We ran MACE-MPA-0 (machine-learned potential) on ordered In0.25Ga0.75Te in I422 (remark: doubtful: the cell and its end members may not have kept one structure) and found that its formation energy referenced to the I4/mcm phases of InTe and GaTe is -14.50 meV/atom.

We ran PET-MAD-S 1.6 (machine-learned potential) on InGaTe2 in I222 (remark: doubtful: the cell and its end members may not have kept one structure) and found that its formation energy referenced to the I4/mcm phases of InTe and GaTe is 3.992 meV/atom.

We ran LDA on In3GaTe4 in I422 (remark: doubtful: it includes the strain energy of another functional's geometry) and found that its formation energy referenced to the I4/mcm phases of InTe and GaTe is 27.12 meV/atom.